r2SCAN+U gives Ba2SrCo2O6 in R-3m a first-order pressure coefficient of the electronic gap of -18.2 meV/GPa, a calculated band gap volume deformation potential of 1.06 eV, a calculated a_V (lowest direct gap) of 1.08 eV, a d ln μ/d ln V of the magnetic moment μ of 0.02 and a bulk modulus under hydrostatic loading of 58.5 GPa.
r²SCAN gives warwickite MgGaO(BO3) a first-order pressure coefficient of the electronic gap of 42.0 meV/GPa, a calculated band gap volume deformation potential of -6.78 eV, a calculated a_V (lowest direct gap) of -6.90 eV and a bulk modulus under hydrostatic loading of 162 GPa.